Computed values

MgMo2O7 [P21/c] by r2SCAN+rVV10 -> formation energy -2.32 eV per atom
Fe21Al8O40 [P1] by r2SCAN+U -> formation energy -2.10 eV per atom
tetragonal LaAg3SnO5 [I4/mmm, no. 139] by r2SCAN+rVV10 -> formation energy -1.44 eV per atom
orthorhombic Pt3Ge5 [Pnma, no. 62] by r²SCAN -> formation energy -0.36 eV per atom
CuZr2MoN4 [P-1] by r²SCAN -> formation energy -1.09 eV per atom
tetragonal LiScGeS4 [P4122, no. 91] by r2SCAN+rVV10 -> formation energy -1.25 eV per atom
monoclinic GaNbMoO7 [Cc, no. 9] by r2SCAN+rVV10 -> formation energy -2.38 eV per atom
NiAs-type chromium(II) selenide [P63/mmc, no. 194] by r²SCAN -> formation energy -0.69 eV per atom
monoclinic InSn3Sb [C2/m, no. 12] by r2SCAN+rVV10 -> formation energy -0.02 eV per atom
orthorhombic Sr2LaScO5 [P212121, no. 19] by r²SCAN -> formation energy -3.41 eV per atom
YFeO2(AsO4) [P21/m] by r2SCAN+U+rVV10 -> formation energy -2.05 eV per atom
SrCrSnAs2 [R-3m] by r2SCAN+rVV10 -> formation energy -0.66 eV per atom
trigonal FeSc2TaS6 [P31m, no. 157] by r2SCAN+rVV10 -> formation energy -1.53 eV per atom
monoclinic SnGe2 [C2/m, no. 12] by r²SCAN -> formation energy 0.04 eV per atom
monoclinic Mn6Ga2Ge [C2/m, no. 12] by r²SCAN -> formation energy -0.16 eV per atom
triclinic Tl2InTaS5 [P-1, no. 2] by r²SCAN -> formation energy -0.82 eV per atom
cubic barium iridate [Pm-3m, no. 221] by r²SCAN -> formation energy -1.71 eV per atom
Ti2RuO [P21/m] by r²SCAN -> formation energy -1.75 eV per atom
zinc-blende copper(I) chloride by SCAN -> formation energy -0.54 eV per atom [experiment: formation enthalpy = -134.7 kJ/mol, or -0.698 eV/atom (zincblende, 298 K)]
monoclinic Mo3O5 [P21/c, no. 14] by r2SCAN+U -> formation energy -1.93 eV per atom
rhombohedral CuTaO3 [R-3c, no. 167] by r²SCAN -> formation energy -2.24 eV per atom
tetragonal ZrB4 [P4/mbm, no. 127] by r²SCAN -> formation energy -0.41 eV per atom
monoclinic YOsO4 [Pc, no. 7] by HSE06 -> formation energy -2.10 eV per atom
trigonal Mg3SbN [P-3m1, no. 164] by r²SCAN -> formation energy -0.72 eV per atom